Simulation summary

DFT-HSE06 predicts that a substitutional carbon impurity at the oxygen site adjacent to a substitutional nitrogen impurity at the oxygen site (C$_\text{O}$–N$_\text{O}$) in quartz (silica) [#154] (most favourable atomic arrangement for each defect charge) (remark: the supercell may bias an open shell's anisotropy; depends on the cell's size; not checked against measurements) has a thermodynamic transition level ε(+1/0) relative to the valence band maximum at a hydrostatic volumetric strain of -1.5% of 3.444 eV, a thermodynamic transition level ε(+1/0) relative to the valence band maximum at a hydrostatic volumetric strain of +1.5% of 3.396 eV, an ε(+1/0) − E$_{VBM}$ at -2% biaxial (001) strain of 3.498 eV, an ε(+1/0) − E$_{VBM}$ at +2% biaxial (001) strain of 3.357 eV, a thermodynamic transition level (+1/0) relative to the valence band maximum, uniaxial stress along [100] giving -1% strain, energetically preferred orientation of 3.435 eV and a thermodynamic transition level (+1/0) relative to the valence band maximum, uniaxial stress along [100] giving +1% strain, energetically preferred orientation of 3.386 eV.
DFT-HSE06 predicts that Be on Al's site next to Ca on Al's site in wurtzite AlN [P63mc] (in its lowest form at each charge) (remark: the pair may not be bound; its two charges lie on unlike sites or axes; not checked against measurements) has a thermodynamic transition level ε(-1/-2) relative to the valence band maximum at a hydrostatic volumetric strain of -1.5% of 2.079 eV, a thermodynamic transition level ε(-1/-2) relative to the valence band maximum at a hydrostatic volumetric strain of +1.5% of 2.023 eV, an ε(-1/-2) − E$_{VBM}$ at -2% biaxial (001) strain of 2.333 eV, an ε(-1/-2) − E$_{VBM}$ at +2% biaxial (001) strain of 1.742 eV, a thermodynamic transition level (-1/-2) relative to the valence band maximum, uniaxial stress along [100] giving -1% strain, energetically preferred orientation of 2.121 eV and a thermodynamic transition level (-1/-2) relative to the valence band maximum, uniaxial stress along [100] giving +1% strain, energetically preferred orientation of 2.011 eV.
DFT-HSE06 predicts that La on Hf's site next to a vacancy of O in HfO2 [Pca21] (in its lowest form at each charge) (remark: the supercell may bias an open shell's anisotropy; not checked against measurements) has a thermodynamic transition level ε(+1/0) relative to the valence band maximum at a hydrostatic volumetric strain of -1.5% of 3.959 eV, a thermodynamic transition level ε(+1/0) relative to the valence band maximum at a hydrostatic volumetric strain of +1.5% of 3.952 eV, an ε(+1/0) − E$_{VBM}$ at -2% biaxial (001) strain of 4.001 eV, an ε(+1/0) − E$_{VBM}$ at +2% biaxial (001) strain of 3.923 eV, a (+1/0) charge transition level above the VBM at -1% strain under uniaxial stress along [100] of 3.927 eV and a (+1/0) charge transition level above the VBM at +1% strain under uniaxial stress along [100] of 3.978 eV.
DFT-HSE06 gives a substitutional vanadium impurity at the silicon site adjacent to a fluorine interstitial in 4H-silicon carbide (most favourable atomic arrangement for each defect charge) (remark: not checked against measurements) a thermodynamic transition level ε(0/-1) relative to the valence band maximum at a hydrostatic volumetric strain of -1.5% of 1.403 eV, a thermodynamic transition level ε(0/-1) relative to the valence band maximum at a hydrostatic volumetric strain of +1.5% of 1.316 eV, an ε(0/-1) − E$_{VBM}$ at -2% biaxial (001) strain of 1.373 eV, an ε(0/-1) − E$_{VBM}$ at +2% biaxial (001) strain of 1.178 eV, a thermodynamic transition level (0/-1) relative to the valence band maximum, uniaxial stress along [100] giving -1% strain, energetically preferred orientation of 1.300 eV and a thermodynamic transition level (0/-1) relative to the valence band maximum, uniaxial stress along [100] giving +1% strain, energetically preferred orientation of 1.300 eV.